Simulation summary

Compound; System; Method; Remark; Transition level ε(0/-) measured down from the CBM [eV]; Transition level ε(-/2-) measured down from the CBM [eV]; Transition level ε(0/2-) measured from the VBM [eV]; Transition level ε(0/-) measured from the VBM [eV]; Transition level ε(-/2-) measured from the VBM [eV]
O_i in a melt-quenched a-InGaZnO4 model, dT/dt = -3 K/ps during the quench; at a site where it rests at charge 0 as a peroxide ion, with O bonded to In at 2.19 Å, In at 2.22 Å, Zn at 2.26 Å, and O bonded to Ga at 2.10 Å, Zn at 2.11 Å; HSE06 (relaxed in HSE06); "a learned potential made the glass; not checked against measurements, and a related check on crystals missed; one site in one model"; 0.80; 1.37; 1.69; 1.98; 1.40